Calculated properties

Rh [Fm-3m], N trapped at a vacancy, N next to 5 Rh by DFT-r2SCAN => closest N-Rh contact 1.97 Å, distance from N to the nearest ideal Rh lattice site (vacant) 1.90 Å
rhodium aluminide [Pm-3m], Nᵢ, N at its preferred site, with 2 Rh and 4 Al in its coordination shell by DFT-r2SCAN => closest N-Rh contact 1.98 Å, closest N-Al contact 1.99 Å, shortest distance from N to any Rh site of the undistorted host lattice 1.49 Å